DFT results

| compound | system | theory | remark | ⁶⁷Zn NMR quadrupolar coupling parameter C_Q [MHz] |
|---|---|---|---|---|
| a-InGaZnO₄ obtained at a quenching rate of 270 K ps⁻¹ | Zn atom (bonded to 4 O at 1.93 to 2.08 Å), defect-free, quenched sample 4 | HSE06 on r2SCAN geometries | such values missed their lab check; a learned potential made the glass | -19.4 |